First-principles data

r2SCAN with independent particles and HSE06's gap, where absorption reaches 1 per μm predicts that pseudowollastonite-type SrSiO3 (gap: HSE06, wavelength: 589, thickness: 500) (remark: by direct transitions alone, 0.69 eV above the indirect gap) has a photon energy at which absorption reaches 1 per μm of 7.10 eV.

r2SCAN with independent particles and HSE06's gap, where absorption reaches 1 per μm gives orthorhombic N6 Sr1 (Fddd, no. 70) (remark: 0.38 eV above the gap) a photon energy at which absorption reaches 1 per μm of 5.38 eV.

r2SCAN with independent particles and HSE06's gap, where absorption reaches 1 per μm gives cubic Bi1 O3 Rb3 (P2_13, no. 198) a photon energy at which absorption reaches 1 per μm of 4.25 eV.

r2SCAN with independent particles and HSE06's gap, where absorption reaches 1 per μm predicts that Y4Zr3O12 (P-1) (gap: HSE06, wavelength: 589, thickness: 500) (remark: by direct transitions alone, 0.18 eV above the indirect gap) has a photon energy at which absorption reaches 1 per μm of 6.01 eV.

r2SCAN with independent particles and r2SCANh's gap, where absorption reaches 1 per μm predicts that In2GeTe (I-42d) (gap: own, wavelength: 589, thickness: 500) has a photon energy at which absorption reaches 1 per μm of 0.68 eV.

r2SCAN+rVV10 with independent particles and HSE06's gap, where absorption reaches 1 per μm gives tetragonal Ag2 Hg1 Si1 Te4 (I-4, no. 82) a photon energy at which absorption reaches 1 per μm of 1.20 eV.

r2SCAN+U with independent particles and HSE06's gap, where absorption reaches 1 per μm predicts that rhombohedral Mg1 Ni4 O8 (R-3m, no. 166) (gap: HSE06, wavelength: 496, thickness: 200) (remark: 0.57 eV above the gap) has a photon energy at which absorption reaches 1 per μm of 2.51 eV.

r2SCAN with independent particles and HSE06's gap, where absorption reaches 1 per μm gives takedaite (Ca3(BO3)2) (gap: HSE06, wavelength: 589, thickness: 500) (remark: 0.75 eV above the gap) a photon energy at which absorption reaches 1 per μm of 7.57 eV.

an independent-particle absorption spectrum (r2SCAN+rVV10, shifted to HSE06's gap) predicts that BaIn2Sb4 (Pnma) (remark: by direct transitions alone, 0.32 eV above the indirect gap) has a photon energy at which absorption reaches 1 per μm of 0.88 eV.

r2SCAN+U with independent particles and r2SCAN+U's gap, where absorption reaches 1 per μm gives Mg2V3O8 (P63mc) a photon energy at which absorption reaches 1 per μm of 0.94 eV.

r2SCAN+U with independent particles and r2SCAN+U's gap, where absorption reaches 1 per μm predicts that MgMo2O4 (Fd-3m) (remark: by direct transitions alone, 0.42 eV above the indirect gap) has a photon energy at which absorption reaches 1 per μm of 3.62 eV.

r2SCAN with independent particles and HSE06's gap, where absorption reaches 1 per μm gives LiNbO3-type ZnSnO3 (R3c, no. 161) (remark: 0.58 eV above the gap) a photon energy at which absorption reaches 1 per μm of 3.72 eV.

r2SCAN with independent particles and HSE06's gap, where absorption reaches 1 per μm predicts that orthorhombic Ba2In2O5 (remark: 0.80 eV above the gap) has a photon energy at which absorption reaches 1 per μm of 2.99 eV.

r2SCAN with independent particles and HSE06's gap, where absorption reaches 1 per μm gives monoclinic Bi2 O12 S3 (C2/c, no. 15) (remark: by direct transitions alone, 0.05 eV above the indirect gap) a photon energy at which absorption reaches 1 per μm of 6.06 eV.

r2SCAN with independent particles and G0W0's gap, where absorption reaches 1 per μm predicts that tetragonal ordered Mg0.2Cd0.8S (I-4, no. 82) has a photon energy at which absorption reaches 1 per μm of 2.93 eV.

r2SCAN+rVV10 with independent particles and HSE06's gap, where absorption reaches 1 per μm gives ilmenite-type ZnTiO3 (R-3) (remark: by direct transitions alone, 0.11 eV above the indirect gap) a photon energy at which absorption reaches 1 per μm of 4.88 eV.

r2SCAN with independent particles and HSE06's gap, where absorption reaches 1 per μm gives monoclinic K2 S7 Sb4 (C2/c, no. 15) (remark: by direct transitions alone, 0.39 eV above the indirect gap) a photon energy at which absorption reaches 1 per μm of 2.24 eV.

r2SCAN+U with independent particles and G0W0's gap, where absorption reaches 1 per μm gives NiMnSc2O6 (P21/c) (gap: G0W0, wavelength: 413, thickness: 200) (remark: by direct transitions alone, 0.16 eV above the indirect gap) a photon energy at which absorption reaches 1 per μm of 2.99 eV.

r2SCAN+rVV10 with independent particles and HSE06's gap, where absorption reaches 1 per μm gives hexagonal In1 S1 (P6_3/mmc, no. 194) a photon energy at which absorption reaches 1 per μm of 1.77 eV.

r2SCAN with independent particles and r2SCANh's gap, where absorption reaches 1 per μm gives Li2Mg3Si2 (R3m) (gap: own, wavelength: 589, thickness: 500) (remark: by direct transitions alone, 1.00 eV above the indirect gap) a photon energy at which absorption reaches 1 per μm of 1.57 eV.

r2SCAN+rVV10 with independent particles and HSE06's gap, where absorption reaches 1 per μm predicts that orthorhombic Cu1 Ge1 P1 S1 (Pca2_1, no. 29) (remark: by direct transitions alone, 0.55 eV above the indirect gap) has a photon energy at which absorption reaches 1 per μm of 1.81 eV.

r2SCAN+U with independent particles and r2SCAN+U's gap, where absorption reaches 1 per μm gives triclinic Fe7 O15 Ti3 (P-1, no. 2) (gap: own, wavelength: 589, thickness: 50) (remark: by direct transitions alone, 0.08 eV above the indirect gap) a photon energy at which absorption reaches 1 per μm of 1.47 eV.

r2SCAN with independent particles and HSE06's gap, where absorption reaches 1 per μm predicts that melilite-type Ba2ZnGe2O7 (gap: HSE06, wavelength: 589, thickness: 500) (remark: by direct transitions alone, 0.16 eV above the indirect gap) has a photon energy at which absorption reaches 1 per μm of 5.22 eV.

r2SCAN with independent particles and G0W0's gap, where absorption reaches 1 per μm predicts that tetragonal Ga4 Ge1 Sb2 Se1 (I-42m, no. 121) has a photon energy at which absorption reaches 1 per μm of 0.70 eV.

r2SCAN with independent particles and HSE06's gap, where absorption reaches 1 per μm gives orthorhombic SrZrO3 (Pnma, no. 62) (remark: by direct transitions alone, 0.18 eV above the indirect gap) a photon energy at which absorption reaches 1 per μm of 5.51 eV.

r2SCAN+U with independent particles and r2SCAN+U's gap, where absorption reaches 1 per μm predicts that monoclinic O5 V1 Y2 (C2/c, no. 15) (remark: 1.06 eV above the gap) has a photon energy at which absorption reaches 1 per μm of 2.23 eV.

r2SCAN with independent particles and HSE06's gap, where absorption reaches 1 per μm predicts that cubic Ag1 F6 Rb2 Sc1 (Fm-3m, no. 225) (gap: HSE06, wavelength: 193, thickness: 500) (remark: by direct transitions alone, 0.96 eV above the indirect gap) has a photon energy at which absorption reaches 1 per μm of 6.18 eV.

r2SCAN+rVV10 with independent particles and HSE06's gap, where absorption reaches 1 per μm predicts that Cu2MgSiSeS3 (Cm) has a photon energy at which absorption reaches 1 per μm of 2.85 eV.

r2SCAN with independent particles and HSE06's gap, where absorption reaches 1 per μm gives MoSi2-type OsAl2 (remark: by direct transitions alone, 1.20 eV above the indirect gap) a photon energy at which absorption reaches 1 per μm of 2.21 eV.

r2SCAN with independent particles and HSE06's gap, where absorption reaches 1 per μm gives tetragonal Ga2 Si1 Te1 (I-42d, no. 122) (gap: HSE06, wavelength: 2000, thickness: 500) (remark: by direct transitions alone, 0.31 eV above the indirect gap) a photon energy at which absorption reaches 1 per μm of 1.75 eV.

r2SCAN with independent particles and HSE06's gap, where absorption reaches 1 per μm predicts that orthorhombic O5 Sc2 Ti1 (Cmc2_1, no. 36) (gap: HSE06, wavelength: 589, thickness: 500) (remark: by direct transitions alone, 0.06 eV above the indirect gap) has a photon energy at which absorption reaches 1 per μm of 5.10 eV.

an independent-particle absorption spectrum (r2SCAN, shifted to HSE06's gap) gives orthorhombic Cr1 O1 S2 Sc1 (Pnma, no. 62) (remark: by direct transitions alone, 0.29 eV above the indirect gap) a photon energy at which absorption reaches 1 per μm of 2.63 eV.